Fe5Si3 (space group P63/mcm), +1% biaxial strain in the (0001) plane; DFT (PBE); relative change in the (0001) interplanar spacing: -0.456 %
high tridymite (SiO<sub>2</sub>), ε<sub>biax</sub> = -1% in the (0001) plane; DFT (PBEsol); relative change in the (0001) interplanar spacing: 0.760 %
rhombohedral MgSnO<sub>3</sub> (space group R3m), ε<sub>biax</sub> = -1% in the (0001) plane; rev-vdW-DF2; relative change in the (0001) interplanar spacing: 1.153 %
Cd4MnS5 (space group R3m), -1% biaxial strain in the (0001) plane; DFT-LDA; relative change in the (0001) interplanar spacing: 0.999 %
GaAl3O6 (space group R3), +0.8% biaxial strain in the (0001) plane; DFT (PBE); relative change in the (0001) interplanar spacing: -0.419 %
trigonal ordered Sn<sub>0.5</sub>Si<sub>4.5</sub>C (space group P3), ε<sub>biax</sub> = +2% in the (0001) plane; DFT (PBE); relative change in the (0001) interplanar spacing: -0.651 %
trigonal W<sub>3</sub>VS<sub>7</sub>Se (space group P3m1), ε<sub>biax</sub> = +1% in the (0001) plane; PBE+D3(BJ); relative change in the (0001) interplanar spacing: -0.307 %
h-BN (space group P63/mmc), +1.2% biaxial strain in the (0001) plane; rVV10; relative change in the (0001) interplanar spacing: 0.176 %
portlandite (CaH<sub>2</sub>O<sub>2</sub>), ε<sub>biax</sub> = -0.75% in the (0001) plane; PBE+D3(BJ); relative change in the (0001) interplanar spacing: 0.407 %
rhombohedral La<sub>2</sub>NP (space group R-3m), ε<sub>biax</sub> = -4.5% in the (0001) plane; DFT (PBE); relative change in the (0001) interplanar spacing: 3.583 %
trigonal Sn<sub>3</sub>SiGe<sub>5</sub>C<sub>9</sub> (space group P31m), ε<sub>biax</sub> = -1% in the (0001) plane; DFT (PBEsol); relative change in the (0001) interplanar spacing: 0.313 %
Sb2S3 (space group R-3m), +1% biaxial strain in the (0001) plane; PBE+D3(BJ); relative change in the (0001) interplanar spacing: -1.049 %
trigonal Ge<sub>2</sub>VSbTe<sub>5</sub> (space group P3m1), ε<sub>biax</sub> = +0.8% in the (0001) plane; rev-vdW-DF2; relative change in the (0001) interplanar spacing: -0.743 %
trigonal HgZn<sub>2</sub>S<sub>3</sub> (space group P3m1), ε<sub>biax</sub> = -0.5% in the (0001) plane; DFT (r2SCAN); relative change in the (0001) interplanar spacing: 0.340 %
rhombohedral Pb<sub>2</sub>ZrSnO<sub>6</sub> (space group R3m), ε<sub>biax</sub> = +0.8% in the (0001) plane; DFT-LDA; relative change in the (0001) interplanar spacing: -0.678 %
rhombohedral ordered Hf<sub>0.6</sub>Ti<sub>0.4</sub>N (space group R-3m), ε<sub>biax</sub> = -1.6% in the (0001) plane; DFT (PBE); relative change in the (0001) interplanar spacing: 1.263 %
μ-Nb<sub>6</sub>Fe<sub>7</sub> (space group R-3m), ε<sub>biax</sub> = +1% in the (0001) plane; DFT (PBE); relative change in the (0001) interplanar spacing: -0.800 %
nitratine (NaNO<sub>3</sub>), ε<sub>biax</sub> = +0.75% in the (0001) plane; DFT (PBEsol); relative change in the (0001) interplanar spacing: -0.813 %
4H-ZnSe (space group P63mc), +3.6% biaxial strain in the (0001) plane; DFT (PBEsol); relative change in the (0001) interplanar spacing: -2.163 %
trigonal NbSiC<sub>2</sub> (space group P3m1), ε<sub>biax</sub> = +2% in the (0001) plane; DFT (r2SCAN); relative change in the (0001) interplanar spacing: -1.304 %
rhombohedral ScIn<sub>3</sub>B<sub>3</sub> (space group R3m), ε<sub>biax</sub> = +1.5% in the (0001) plane; DFT (PBEsol); relative change in the (0001) interplanar spacing: -1.160 %
TiAsCl (space group P3m1), +3% biaxial strain in the (0001) plane; PBE+D3(BJ); relative change in the (0001) interplanar spacing: -1.370 %
A-type Lu<sub>2</sub>O<sub>3</sub>, ε<sub>biax</sub> = +0.75% in the (0001) plane; DFT (PBEsol); relative change in the (0001) interplanar spacing: -0.832 %
trigonal Ge<sub>2</sub>SbGaTe<sub>5</sub> (space group P3m1), ε<sub>biax</sub> = +0.5% in the (0001) plane; rev-vdW-DF2; relative change in the (0001) interplanar spacing: -0.586 %
SnSi2C3 (space group P3m1), -1% biaxial strain in the (0001) plane; DFT (PBE); relative change in the (0001) interplanar spacing: 0.225 %
rhombohedral VTaC<sub>2</sub> (space group R-3m), ε<sub>biax</sub> = -0.5% in the (0001) plane; DFT (PBE); relative change in the (0001) interplanar spacing: 0.300 %
hexagonal TaP (space group P-6m2), ε<sub>biax</sub> = +1.2% in the (0001) plane; DFT (PBE); relative change in the (0001) interplanar spacing: -0.847 %
gamma-GaSe, ε<sub>biax</sub> = -0.75% in the (0001) plane; PBE+D3(BJ); relative change in the (0001) interplanar spacing: 0.489 %
trigonal BiSbTe<sub>2</sub> (space group P3m1), ε<sub>biax</sub> = -3.6% in the (0001) plane; PBE+D3(BJ); relative change in the (0001) interplanar spacing: 4.224 %
rhombohedral CoCuSi<sub>4</sub> (space group R-3m), ε<sub>biax</sub> = +4.5% in the (0001) plane; DFT (PBEsol); relative change in the (0001) interplanar spacing: -3.251 %
NiNbS4 (space group P-6m2), +1.2% biaxial strain in the (0001) plane; PBE+D3(BJ); relative change in the (0001) interplanar spacing: -0.223 %
rhombohedral Ta<sub>4</sub>Mo<sub>2</sub>RuCo (space group R-3m), ε<sub>biax</sub> = +1% in the (0001) plane; DFT (PBEsol); relative change in the (0001) interplanar spacing: -0.888 %